Simulation summary

Formula	Space group	System	Functional	E_surf [J/m²]
ScCu4Al	Cmmm	(111) surface	DFT (r2SCAN)	1.7
geikielite (TiMgO3)	-	(0001) facet	DFT (r2SCAN)	1.2
tetragonal Mg3SrSiN4(110) slab	I41/a	-	DFT (r2SCAN)	1.6
LaNd3Ga4O12	Pm	(021) surface	DFT (r2SCAN)	1.4
tetragonal Ga2ZnS4(110) slab	P-42m	-	r²SCAN+rVV10	0.8
orthorhombic Ga2PdTb(041) slab	Cmcm	-	DFT (r2SCAN)	1.4
hexagonal MoTe(12-30) slab	P63/m	-	r²SCAN+rVV10	0.2
Ca3Mg9Al8Si12O48	C2	(10-1) surface	DFT (r2SCAN)	1.7
cubic Ta2ZnN4(311) slab	Fd-3m	-	DFT (r2SCAN)	1.7
anilite (Cu7S4)	-	(112) facet	DFT (r2SCAN)	0.4
rock-salt SnAs	Fm-3m	(100) surface	DFT (r2SCAN)	0.4
tetragonal Pt3Pd(111) slab	I4/mmm	-	DFT (r2SCAN)	1.8
tetragonal InAs2Te(101) slab	P4/mmm	-	r²SCAN+rVV10	0.1
orthorhombic Ir2Fe(001) slab	Immm	-	DFT (r2SCAN)	2.7
orthorhombic Hg7MgRb16F32(001) slab	Pmmm	-	DFT (r2SCAN)	0.2
monoclinic Al15Cu16BiSe16S16(011) slab	C2	-	DFT (r2SCAN)	0.5
monoclinic Cu2KS3(100) slab	P21/c	-	DFT (r2SCAN)	0.2
trigonal Ti2CaN3(10-12) slab	P-3m1	-	DFT (r2SCAN)	1.0
AgTe5	Cmcm	(201) surface	r²SCAN+rVV10	0.4
orthorhombic SnCd2SiN4(110) slab	Pmn21	-	DFT (r2SCAN)	1.4
orthorhombic Ti4SiC2(130) slab	Cmcm	-	r²SCAN+rVV10	2.2
trigonal Zr5MnBa24O36(01-11) slab	P-3	-	DFT (r2SCAN)	0.8
σ-IrTa2(310) slab	-	-	DFT (r2SCAN)	2.9
rhombohedral WBi6O12(10-10) slab	R-3	-	DFT (r2SCAN)	0.3